DFT results

Formula	Space group	Case	Functional	Result
YTe2 (yttrium telluride)	P4/nmm	-	HSE12s	density of states within about 0.2 eV of the Fermi level 0.144 states/eV per atom
LaYGe3 (lanthanum yttrium germanide)	Cmcm	(001) facet, 8.0 Å film	HSE06	work function 3.58 eV